DFT results

We ran r2SCAN meta-GGA on the W_Cu–P_Cu defect pair in Cu [Fm-3m, No. 225] (108-site supercell, pair separation 4.45 Å, lattice-site separation 4.37 Å, 2 common host neighbors) and found that its V_rel(pair) − ΣV_rel(isolated defects) is 0.1 Å3, its maximum displacement d_max of the host atoms is 0.05 angstrom, its Bader charge on W is 0.56 e, its closest W-Cu contact is 2.56 angstrom, its W off-site displacement is 0.02 angstrom and its Bader charge on P is -0.56 e.
We ran r2SCAN meta-GGA on the F_Al–N_i pair (with F off-center) in Al [Fm-3m, No. 225] (108-site cell, d(F–N) = 2.69 Å, 1 host neighbor in common, CN(F–Al) = 3, CN(N–Al) = 4) and found that its V_rel(pair) − ΣV_rel(isolated defects) is 0.0 Å3, its maximum displacement d_max of the host atoms is 0.25 angstrom, its Bader charge on F is -1.03 e, its closest F-Al contact is 1.91 angstrom, its F off-site displacement is 1.55 angstrom and its Bader charge on N is -2.46 e.